Calculated properties

| formula | symmetry | theory | absolute value of the nuclear quadrupole coupling constant of palladium [MHz] | frequency of the uppermost Pd NQR line [MHz] | copper electric field gradient (V<sub>zz</sub>) [×10²¹ V/m²] | EFG asymmetry (Cu) | absolute value of the nuclear quadrupole coupling constant of copper [MHz] | frequency of the uppermost Cu NQR line [MHz] |
|---|---|---|---|---|---|---|---|---|
| SrPdCuGa | R3m | DFT (r2SCAN) | 164 | 49.1 | 6.59 | 0.00 | 35.0 | 17.5 |